r2SCAN+rVV10 gives the rutile phase of TiO₂ ((111) film at -1% biaxial strain, space group C2/m) (remark: not checked against measurements) a strain energy relative to the stress-free cell of 8.7 meV per formula unit and a mean in-plane stress (positive if tensile) of -4.6 GPa.
r2SCAN+rVV10 predicts that LaAlO₃ (perovskite) ((110) film at +2% biaxial strain, space group C2/c) (remark: not checked against measurements) has a strain energy relative to the stress-free cell of 55.4 meV per formula unit and a mean in-plane stress (positive if tensile) of 8.1 GPa.